a search for hops corrected in HSE06 (with a learned potential, which alone relaxed some or all structures) run on tetragonal Hf2O3S [P4/nmm], ion: O, by: vacancy, directions: 1 (remark: here with no correction for the supercell's size) finished: E_m(V_O) along the lowest-barrier path (HSE06) = 0.36 eV
a search for hops corrected in HSE06 (with a learned potential, which alone relaxed some or all structures) run on orthorhombic SrLaHfTaO7 [Imma], ion: O, by: vacancy, directions: 1 (remark: here with no correction for the supercell's size) finished: E_m(V_O) along the lowest-barrier path (HSE06) = 0.97 eV